Task: estimate the DFT (PBE) result for a substitutional boron impurity at the silicon site (B(Si)) (6-fold site) in orthorhombic Ge3N8Si3 [Imm2] (1 out of 6).
Answer: a-axis lattice constant 5.696 Å, b 5.719 Å, c-axis length 8.068 Å, doped-site bond distance d_avg, averaged over the 6 nearest neighbours 1.995 Å and volumetric strain based on volume per atom 0.745 %

Q: What does DFT (PBE) give for the (110) surface of SnSiGe2 [I-42d] (6.3 Å film, hydrogen-capped)?
A: The E_vac − E_CBM is 3.50 eV.

Q: What does DFT (r2SCAN) give for a substitutional silicon impurity at the phosphorus site (Si(P)) in paraelectric CsH2O4P (1 out of 4)?
A: The theoretical width of the largest electronic gap close to E_F is 5.543 eV and the theoretical E_gap (HOMO-LUMO) is 0.000 eV.

Task: estimate the DFT-LDA result for a nanosheet of GeHSn.
Answer: E_vac − E_CBM 4.19 eV

Q: What does DFT (PBEsol) give for Bi substituting for Sn in SnGe7 [P3m1] (1 in 4)?
A: The energy of substitution is 0.80 eV.

Task: estimate the PBE0 result for monoclinic Br8HfZr [P2].
Answer: theoretical band gap 4.62 eV

Q: What does DFT-LDA give for the (010) surface plane of orthorhombic GeSc [Cmcm] (10.1 Å thick film) (remark: doubtful: it includes the strain energy of another functional's geometry)?
A: The surface energy is 1.20 J/m^2.

Task: estimate the rev-vdW-DF2 result for a sheet of GeSb2Se2Te2 [R3m] (1 layer).
Answer: enthalpy of formation -0.13 eV per atom

Q: What does DFT (r2SCAN) give for tetragonal Pb2SSe3Sn2 [I4/mmm] (remark: doubtful: the cell's symmetry or starting geometry may have kept it from a lower structure)?
A: The volume is 27.7 Å³/atom.

Q: What does SevenNet-l3i5 (machine-learned potential) give for monoclinic CIrS4 [P2_1/c] (remark: without LO-TO splitting)?
A: The maximum zone-center phonon frequency (no LO-TO splitting) is 1381 1/cm.

Task: estimate the DFT (PBE) result for a substitutional bismuth impurity at the tin site (Bi(Sn)) in rhombohedral SSn2Te [R-3m] (1 out of 14) (remark: doubtful: it includes the strain energy of another functional's geometry).
Answer: energy of substitution 0.73 eV

Task: estimate the MEAM (force field) result for the (10-10) surface plane of rhombohedral NiPd [R-3m] (3.8 Å thick film).
Answer: surface energy 1.49 J/m^2